Simulation summary

1. gas-phase reaction Ag(hfac)(PF3) → Ag(hfac) + PF3, hfac: hexafluoroacetylacetonato: a collision-limit estimate on CCSD(T)//PBE0-D3(BJ) (remark: not checked against measurements) maximum possible log10 k∞ at 200 °C, k∞ in s⁻¹ 6.8, maximum possible log10 k∞ at 300 °C, k∞ in s⁻¹ 8.8, maximum possible log10 k∞ at 400 °C, k∞ in s⁻¹ 10.2
2. a-InGaZnO4 (cooling rate 3 K/ps), Ga atom (bonded to 4 O; 2.85 Å from the defect) at an O vacancy holding two H (charge 0; as two H on metals; the missing O was bonded to 2 In and 1 Zn; nearest metals In at 2.0 Å, In at 2.1 Å, Zn at 2.2 Å, Ga at 2.9 Å and Zn at 3.3 Å): r2SCAN (remark: not checked against measurements; a learned potential made the glass; with the core hole its sign may differ) Ga 1s XPS binding energy shift (initial-state approximation) referenced to the mean of all Ga sites in the defect-free film 0.01 eV, initial-state Ga 1s core-level binding energy shift relative to the same atom in the defect-free structure 0.01 eV
3. thermal atomic layer deposition of ruthenium on Ru(0001) with ruthenium acetylacetonate (Ru(acac)3) followed by O3 and then H2, doses: 10 Pa for 2 s then 100 Pa for 10 s then 100 Pa for 10 s, with 5 s purges, acac: acetylacetonate: a mean-field microkinetic model on optB88-vdW//rev-vdW-DF2 (worse than guessing on published processes) (remark: this model missed its lab check; the model has no sink for the precursor's carbon, so any that stays limits growth; no sign that the precursor is stable) upper temperature limit of the ALD window (scanned from 50 to 400 °C) 400 °C
4. Al(111)/w-Al0.67Sc0.33N(0001)/Al(111) capacitor in short circuit, 8 cation planes thick, ordered alloy with zigzag chains of the rarer cation, fcc Al strained to fit the film, abrupt single-domain model, with 1 N removed and 1 O added for each outermost cation at its top interface, polarized toward the top interface: r2SCAN+rVV10 (remark: not checked against measurements; an electrode reconstructed; carriers spilled into the film in r2SCAN+rVV10, so barriers and fields reflect a pinned band edge, not the interface) P_⊥ (E = 0, mid-film structure, vs. layered hexagonal) 98.3 μC/cm2, mid-film electric displacement 94.9 μC/cm2
5. t-ZrO2 (101) slab in vacuum (P42/nmc, 6 cation layers), Sr one cation layer below the outermost, 1 Sr-for-Zr substitution and 1 missing O per 45 Å² cell, nothing adsorbed, axes of the 3.6 × 3.6 × 5.2 Å cell: PBEsol on r2SCAN+rVV10 geometries (remark: not checked against measurements) dopant formation energy with rock-salt SrO as source and monoclinic ZrO2 as sink -0.674 eV per Sr, Δ(E_vac,near − E_vac,far) on doping (faces near to and far from the dopants) -0.78 eV
6. reaction 11 NiSi2(s) + NiCp2(g) → 12 NiSi(s) + 10 SiC(s) + 5 H2(g): optB88-vdW//rev-vdW-DF2 (remark: this method missed its lab check, putting depositions too far uphill) electronic energy of reaction -10.28 eV, free energy of reaction, ΔG_r, at 200 °C and a partial pressure of 1 bar for each gas -12.62 eV, free energy of reaction, ΔG_r, at 300 °C and a partial pressure of 1 bar for each gas -12.89 eV, free energy of reaction, ΔG_r, at 400 °C and a partial pressure of 1 bar for each gas -13.16 eV
7. gas-phase dissociation BH(OtBu)⁺ → BH⁺ + OtBu: ωB97M-V//ωB97X-D3(BJ) (remark: not checked against measurements) E_diss at 0 K 9.20 eV
8. rutile TiO2 in P42/mnm, vacancy of Ti, charge -3, spin 1/2, about C1 symmetry, nucleus: O with 2 Ti at 1.75 to 1.85 Å, 2.8 Å from the atom with the most spin: HSE06 (remark: this charge is never the stable one) principal component of A(¹⁷O) with the smallest absolute value -0.53 MHz, principal component of A(¹⁷O) with the second-largest magnitude -0.76 MHz, ¹⁷O principal hyperfine coupling constant (largest in magnitude) -11.0 MHz, core-polarisation term of the isotropic ¹⁷O HFCC 3.21 MHz
9. monoclinic (P21/c) Hf0.5Zr0.5O2 with uncompensated vacancies on 4.69% of the O sites, stress-free, one quasi-random Hf16Zr16O61 cell: r2SCAN+rVV10 (remark: not checked against measurements) computed E_g (counting any defect levels) 1.12 eV
10. scandium trialuminide in Pm-3m, cubic, unsupported nanowire of diameter 2.16 nm with its axis along [100], made, 88-atom Al66Sc22 repeat unit, axial transport at 300 K, atomic-sphere projection: r2SCAN (remark: the k-mesh may miscount a channel) G_undercoordinated/G_total (ballistic) 47.0 %
11. Al at the coincidence interface of Rh(111) with Al-terminated α-Al2O3(0001), areal solute density 1/0.75 nm⁻², commensurate 3:1 surface cells, θ = 30°, ε(Al2O3) = -2.2%, -2.2%: r2SCAN (remark: not checked against measurements; an idealized interface, with no sites tried inside the Al2O3; the cell's two interfaces act on each other across the thin layer; the host has moments that may be an artifact) energy change on moving the solute from a substitutional site in bulk Rh to the most stable segregation site -0.39 eV
12. α-cristobalite SiO2(101) with 2.4 OSiMe3 and 2.4 OH per nm², etch step (*O)Si(CH3)3 + HI(g) → (*O)SiI(CH3)2 + CH4(g) (HI replacing CH3), 1.63 nm² cell: r2SCAN+rVV10 (remark: this method missed its lab check on barriers) reaction barrier with respect to the adsorbed reactant 1.27 eV, E_TS − E_separated reactants 1.11 eV, backward barrier from the adsorbed product state 2.34 eV, highest overall barrier between any state and a later state, with the desorption step counted 1.27 eV
13. am-HfO2 with a surface OH concentration of 6.7 per nm², surface O atom (bonded to H and 2 Hf, and to Si of the adsorbate; 1.8 Å below the adsorbate-free surface's top heavy atom) beside intact adsorbed Si(OEt)4, adsorbate coverage of 0.84 per nm²: PBEsol ΔSCF on r2SCAN+rVV10 geometries (remark: its lab check passed, but had no case like this; one small patch, and a learned potential made the glass; a bond of the surface opens) O 1s core ionization energy (relative to the vacuum level of the surface with no adsorbate, calibrated using one experimental peak) 537.23 eV, O 1s binding energy shift relative to the substrate peak 2.72 eV
14. porous organosilica glass (SiCOH) with Me/Si = 2/3 (simulation cell: Si27C18O45H54), one HCl molecule, at the migration bottleneck of one glass model, centred 2.63 Å from the nearest atom before gas insertion, tightest contact 2.56 Å from guest H to host O: r2SCAN on r2SCAN+rVV10 geometries (remark: not checked against measurements; the glass is a bond-switching model; a lower path may be missing) activation energy for permeation, from the gas phase to the top of the easiest path through the glass -0.07 eV, percolation barrier for diffusion through the glass, measured from the deepest site 0.15 eV
15. second transition state in the aqueous oxidation of the Si-Si bond of SiH2F-SiH3 (a cluster model of silicon) by H2O2, 3 further explicit waters, etchant at 1 mol/L, multistep oxidation; at this point: 2 Si-O bonds form, Si-Si breaks, O-O breaks and 2 H transfers: ωB97M-V/SMD//B3LYP-D4 Si(central)–Si(leaving) Wiberg index 0.69, IAO-derived charge of the silicon center 1.05 e, intrinsic atomic orbital (IAO) charge of the departing silicon 0.36 e, Si-O WBO (bond being formed) 0.05
16. amorphous indium zinc oxide with an atomic In:Zn ratio of 1:1, O atom (bonded to 2 In and 1 Zn; 3.44 Å from the defect) at interstitial H (charge +1; as a hydroxyl; nearest metals In at 2.6 Å, In at 2.6 Å, In at 2.7 Å, In at 2.8 Å and In at 2.8 Å): r2SCAN (remark: not checked against measurements; a learned potential made the glass; includes a lasting rearrangement of the glass; without the cell's charged background, about 0.2 eV higher per unit of positive charge; with the core hole its sign may differ) O 1s XPS binding energy shift (initial-state approximation) referenced to the mean of all O sites in the defect-free film -0.08 eV, initial-state O 1s core-level binding energy shift relative to the same atom in the defect-free structure 0.01 eV
17. 4H-SiC in P63mc, Zn on Si's site, 4H polytype, charge -1, spin 1/2, on the hexagonal site of Si, about Cs symmetry, nucleus: Zn with 4 C at 2.00 to 2.17 Å, part of the defect, 2.17 Å from the atom with the most spin: PBEsol on HSE06 geometries (remark: a mean over unlike nuclei or directions; the isotropic part lacks core polarization) isotropic hyperfine coupling constant of ⁶⁷Zn -12.5 MHz, axial component (A∥ − A_iso)/2 of the ⁶⁷Zn hyperfine tensor 9.42 MHz
18. anatase TiO2 with 1 Be for Ti and 2 Ta for Ti in 8 formula units, lowest arrangement found, stress-free, space group P1: r2SCAN+rVV10 (remark: not checked against measurements) avg. bond distance for Ta 1.966 Å, shortest Ta bond length 1.860 Å, effective coordination number of Ta 5.8, largest Ta displacement magnitude u_max from ideal positions 0.12 Å, avg. bond distance for Ti 1.946 Å, shortest Ti bond length 1.839 Å
19. silicon in Fd-3m, cubic, Mg substituting for Si at the 90° Shockley partial, Burgers vector 1/6⟨112⟩, line along ⟨110⟩, glide plane (111), core structure: glide set, with the double-period reconstruction, one defect per 15.4 Å of line: r2SCAN (remark: this method missed its lab check) defect–dislocation binding energy at midgap E_F, q = 0 at the core and q = -1 in the bulk, positive for attraction 1.10 eV, defect–dislocation interaction energy at defect charge q = +1, with attraction counted as positive 1.17 eV, defect–dislocation interaction energy at defect charge q = 0, with attraction counted as positive 1.21 eV, defect–dislocation interaction energy at defect charge q = -1, with attraction counted as positive 1.01 eV, defect–dislocation interaction energy at defect charge q = -2, with attraction counted as positive 1.01 eV
20. B20 rhodium germanide, r2SCAN lattice parameters and atomic positions: LAK ρλ at constant λ 62.3 ×10⁻¹⁶ Ω m²
21. aqueous silicon–silicon bond oxidation in the SiH2(OH)–Si(SiH3)3 cluster model of Si with peracetic acid as the oxidizer, stepwise oxidative pathway, 1 M etchant, 3 added explicit waters: r2SCAN-D4/SMD//B3LYP-D4 (remark: this method missed its lab check) Gibbs energy of activation at 25 °C taken as the largest increase from the reactants or any preceding minimum 53.6 kJ/mol, base-10 logarithm of the per-bond Eyring rate in s⁻¹ at 25 °C and an etchant concentration of 1 mol L⁻¹ 3.4
22. amorphous oxide with a metal composition of In:Ga:Zn = 5:1:3, In atom (bonded to 5 O; to 6 O without the defect; 2.31 Å from the defect) at an O vacancy (charge +2; the missing O was bonded to 3 In and 1 Ga; nearest metals In at 2.3 Å, In at 2.3 Å, Ga at 2.5 Å, In at 2.6 Å and In at 3.4 Å): r2SCAN (remark: not checked against measurements; a learned potential made the glass; without the cell's charged background, about 0.2 eV higher per unit of positive charge; with the core hole its sign may differ) In 1s XPS binding energy shift (initial-state approximation) referenced to the mean of all In sites in the defect-free film 0.49 eV, initial-state In 1s core-level binding energy shift relative to the same atom in the defect-free structure 0.26 eV
23. amorphous gallium zinc oxide with an atomic Ga:Zn ratio of 1:5, Zn atom (bonded to 4 O at 1.93 to 2.22 Å), no defects, quench #2: r2SCAN (remark: such values missed their lab check; a learned potential made the glass) C_Q(⁶⁷Zn) 24.8 MHz, η (EFG) 0.37
24. clean TiN(100) surface, F atom (bonded to Ti of the surface) of reacted hexafluoroacetylacetone (enol) (split into C5H2F5O2 (on Ti) and F (on Ti)), adsorbate coverage of 0.86 per nm²: r2SCAN ΔSCF on r2SCAN+rVV10 geometries (remark: not checked against measurements; other products may be lower) core-level F 1s binding-energy shift (relative to F bonded to C in gaseous Hhfac, 1.34 Å from its heavy neighbour, after adding the adsorbate-free surface's work function) -7.86 eV, initial-state part of the F 1s shift (relative to F bonded to C in gaseous Hhfac, 1.34 Å from its heavy neighbour, after adding the adsorbate-free surface's work function) -4.33 eV, final-state (screening) part of the F 1s shift (relative to F bonded to C in gaseous Hhfac, 1.34 Å from its heavy neighbour, after adding the adsorbate-free surface's work function) -3.53 eV
25. Ti in place of one Al atom in the top plane of the Al-terminated RuAl(100) surface: BEEF-vdW on rescaled rev-vdW-DF2 geometries (remark: the same calculation in rev-vdW-DF2 missed its lab check on pure metals) E_sub (Ti replacing Al, solid Ti and Al as references) -0.18 eV, E_seg (vs. equivalent site 5.8 Å deep, negative when this site is preferred) 0.39 eV
26. amorphous indium zinc oxide (1:2 In:Zn) with one O replaced by F, O site, d(O–Zn) = 1.92, 1.99, 2.06 Å and d(O–In) = 2.28 Å in the defect-free cell: HSE06 (relaxed in HSE06) (remark: a learned potential made the glass; not checked against measurements; one site in one model; includes a lasting rearrangement of the glass) energy of reaction of ½F2 with the oxygen vacancy of charge 0 to give a filled site of charge +1 (Fermi level at the bottom of the conduction band, negative if energetically favourable) -4.57 eV, energy of reaction of ½F2 with the oxygen vacancy of charge +2 to give a filled site of charge +1 (Fermi level at the bottom of the conduction band, negative if energetically favourable) -4.25 eV
27. Os2B3 in P63/mmc, hexagonal, r2SCAN lattice parameters and atomic positions: LAK + Boltzmann transport with a constant mean free path (remark: the same calculation in r2SCAN missed its lab check) Hall carrier concentration n_H at 295 K (from the magnitude of the mean R_H) 1.98 ×10²² cm⁻³, Hall mobility per nm of mean free path at 295 K 1.97 cm²/(V s)
28. gaseous GaMe2(NEtMe), name: (ethylmethylamido)dimethylgallium: ωB97X-D3(BJ) Hirshfeld atomic charge of Ga 0.50 e, Hirshfeld fragment charge per coordinated methyl group -0.16 e, NMeEt ligand charge (Hirshfeld) -0.19 e
29. amorphous Ga-Zn oxide (Ga:Zn = 1:2), Ga atom (neighbours O at 1.85, 1.85, 1.85 and 1.87 Å; nearest metal Ga at 2.73 Å; 4.3 Å from the defect) at an O vacancy (charge +1; the missing O was bonded to 1 Ga and 3 Zn; nearest metals Ga at 2.0 Å, Zn at 2.2 Å, Zn at 2.3 Å, Zn at 2.7 Å and Zn at 3.3 Å): HSE06 on r2SCAN geometries (remark: not checked against measurements; a learned potential made the glass; this method's Ga and In couplings were 30 to 70% too small in two measured radicals; the isotropic part lacks core polarization; this form is never the stable one in HSE06) ⁶⁹Ga Fermi-contact hyperfine constant 49.0 MHz, gallium-69 principal hyperfine value of least magnitude 47.8 MHz, principal value of A(⁶⁹Ga) with the second-largest magnitude 49.2 MHz, principal ⁶⁹Ga hyperfine coupling constant of largest magnitude 50.1 MHz
30. F-doped silicon oxide (SiOF) with 7 at.% F (amorphous Si36F8O68 model), reaction Si-F + H2O → Si-OH + HF of one molecule with one Si-F bond, one 1.58 Å bond sampled as typical, leaving F initially bonded to 1 Si, attacked Si lying 1.58 Å from its F neighbour and 1.60, 1.60 and 1.63 Å from its three O neighbours: rev-vdW-DF2 on r2SCAN+rVV10 geometries (remark: barely checked against measurements; the glass is a bond-switching model; probably about 0.2 eV too low, to judge by coupled cluster on molecules) TS energy (relative to the isolated molecule and bare glass) 0.86 eV, E_a (from the molecule's lowest state next to the bond) 1.27 eV
31. an O vacancy near the interface of monoclinic HfO2(001) on amorphous SiO2, 2.5 Å into the monoclinic HfO2 from interface 1, total charge +1, reaction: H in the O vacancy → the vacancy + H on a nearby anion: r2SCAN + transition-state theory with a kT/h prefactor (remark: one path at one site in one model; not checked against measurements) log10(k_forward [s⁻¹]), ZPE included, at 125 °C -26.5, log10(k_forward [s⁻¹]), ZPE included, at 400 °C -10.2, log10 of the ZPE-corrected reverse rate constant in s⁻¹ at 125 °C 4.2, log10 of the ZPE-corrected reverse rate constant in s⁻¹ at 400 °C 8.0
32. gaseous NbOBr3, name: tribromooxoniobium: B2GP-PLYP-D3(BJ)//ωB97X-D3(BJ) (remark: not checked against measurements) vertical ionization energy 10.81 eV, AIE 10.66 eV, EA_v 1.66 eV, electron affinity E(optimized neutral) − E(optimized anion) 2.20 eV, first VDE of the corresponding monoanion 2.51 eV